First-principles data

| formula | symmetry | system | functional | remark | hole mass (harmonic mean over directions) [m_e] |
|---|---|---|---|---|---|
| YAlO3 (yttrium orthoaluminate) | Imma | ε_biax = +2% in the (001) plane, all other strains zero | DFT-PBE | - | 1.079 |
| cubic barium zirconate | Pm-3m | (001) biaxial strain, ε = +3% | DFT-PBE | doubtful | 1.287 |
| MgZnF4 | Cmmm | - | DFT-r2SCAN | doubtful | 2.958 |
| SrYGaO4 | I4mm | at a pressure of 4 GPa | DFT (LDA) | - | 1.552 |
| LiSe2O2Cl | Imm2 | in the LiS2O2Cl lattice | PBE+D3(BJ) | - | 1.113 |
| CdZn2Sc2O6 | R3m | - | DFT-r2SCAN | - | 1.161 |
| Sn5Ge3O8 | Cm | - | r2SCAN+rVV10 | - | 1.786 |
| ScBa2TaO6 | Amm2 | in the ScPb2TaO6 lattice | DFT-r2SCAN | doubtful | 1.707 |